Simulation summary

tetragonal strontium palladium gold silicide SrPdAuSi2(100) surface [No. 119], t_film = 8.7 Å / r2SCAN+rVV10 / calculated E_g 0.00 eV